Calculated properties

gaseous WF5(OtBu), name: (tert-butoxo)pentafluorotungsten | ωB97M-V//ωB97X-D3(BJ) | C 2p character of the vertically ionized orbital 42 % | O 2p character of the vertically ionized orbital 35 % | F 2p character of the vertically ionized orbital 8 % | H 1s character of the vertically ionized orbital 8 % | rms radius of the orbital vacated by ionization without geometry relaxation 1.9 Å
gaseous Mg(thd)2, name: bis(2,2,6,6-tetramethyl-3,5-heptanedionato)magnesium | ωB97M-V//ωB97X-D3(BJ) | C 2p character of the vertically ionized orbital 63 % | O 2p character of the vertically ionized orbital 34 % | rms radius of the orbital vacated by ionization without geometry relaxation 1.7 Å
gaseous CHF2, name: difluoromethyl radical | ωB97M-V//ωB97X-D3(BJ) | C 2p character of the vertically ionized orbital 58 % | F 2p character of the vertically ionized orbital 26 % | C 2s character of the vertically ionized orbital 9 % | hole-orbital weight outside the occupied free-atom shells (vertical ionization) 5 % | rms radius of the orbital vacated by ionization without geometry relaxation 1.2 Å
gaseous Zr(tBu)Cl3, name: (tert-butyl)trichlorozirconium | ωB97M-V//ωB97X-D3(BJ) | C 2p character of the vertically ionized orbital 52 % | Zr 4d character of the vertically ionized orbital 20 % | H 1s character of the vertically ionized orbital 16 % | Cl 3p character of the vertically ionized orbital 4 % | rms radius of the orbital vacated by ionization without geometry relaxation 1.8 Å